Calculated properties

compound & case & method & remark & log10 of the rate of crossing the barrier in s⁻¹ (from the gas at 1 Torr, per free site, 25 °C) & log10 of the rate of crossing the barrier in s⁻¹ (from the gas at 1 Torr, per free site, 250 °C) & log10 of the rate of crossing the barrier in s⁻¹ (from the gas at 1 Torr, per free site, 600 °C) & log10 of the rate constant of crossing the barrier in s⁻¹ (from the adsorbed state, 25 °C) & log10 of the rate constant of crossing the barrier in s⁻¹ (from the adsorbed state, 250 °C) & log10 of the rate constant of crossing the barrier in s⁻¹ (from the adsorbed state, 600 °C) \\
\hline
(101) surface of α-cristobalite SiO₂ with 4.9 fluorine atoms per square nanometer & etch step (*O)SiF3 + COF2(g) → *OCOF + SiF4(g) (COF2 breaking the last Si-O back bond; once the site has reacted with 2 HF), simulation cell of 1.63 nm² & transition-state theory on HSE06-D3(BJ)//r²SCAN+rVV10 with a ωB97M-V cluster correction & r2SCAN+rVV10 missed its lab check on barriers & -32.0 & -18.5 & -11.1 & -26.6 & -11.0 & -2.6 \\